DFT results

With r2SCAN, we obtain for the (110) surface of Hf3C2N (I4/mmm) (6.9 Å film) (remark: doubtful: it includes the strain energy of another functional's geometry) a specific surface energy of 1.79 J m-2.
With SCAN, we obtain for BaTeO3(001) (P2_1/m, no. 11) (6.8 Å thick film) (remark: doubtful: it includes the strain energy of another functional's geometry) a specific surface energy of 0.21 J m-2.
With PBE, we obtain for OsSe2(001) (Pa-3, no. 205) (8.9 Å thick film) (remark: doubtful: it includes the strain energy of another functional's geometry) a specific surface energy of 1.14 J m-2.
With PBE, we obtain for HfPtGe2(100) (Pmn2_1, no. 31) (7.7 Å thick film) a specific surface energy of 1.33 J m-2.
With PBE+D3(BJ), we obtain for orthorhombic KO4Cl(001) (3.6 Å thick film) (remark: doubtful: it includes the strain energy of another functional's geometry) a specific surface energy of 0.21 J m-2.
With PBEsol, we obtain for the (111) surface of L12 TiPt3 (Pm-3m) (6.8 Å film) a specific surface energy of 2.13 J m-2.
With Stillinger-Weber (force field), we obtain for ordered Cd0.8Hg0.2S(11-20) (R3m, no. 160) (8.4 Å thick film) a specific surface energy of 0.87 J m-2.
Calculations on CdSb(010) (Pbca, no. 61) (4.1 Å thick film) with LDA yield a specific surface energy of 0.43 J m-2.
Calculations on Mg2PdZn(110) (P4/mmm, no. 123) (6.8 Å thick film) with PET-OMAD-S (machine-learned potential) yield a specific surface energy of 1.00 J m-2.
With PET-OMat-S (machine-learned potential), we obtain for Ga2AlP2As(010) (Imm2, no. 44) (3.9 Å thick film) a specific surface energy of 0.57 J m-2.
With r2SCAN+D3(BJ), we obtain for PbGe5(001) (C2/m, no. 12) (9.8 Å thick film) (remark: doubtful: it includes the strain energy of another functional's geometry) a specific surface energy of 1.11 J m-2.
Calculations on the (10-10) surface of MnCu (R-3m) (4.9 Å film) with PET-MAD-S 1.6 (machine-learned potential) yield a specific surface energy of 2.40 J m-2.